DFT results

LiHSe (space group Cc); PET-MAD-S 1.6+D3(BJ) (machine-learned potential); volume: 17.5 Å³ per atom
Pd7Ag (space group Fm-3m); rev-vdW-DF2; volume: 15.2 Å³ per atom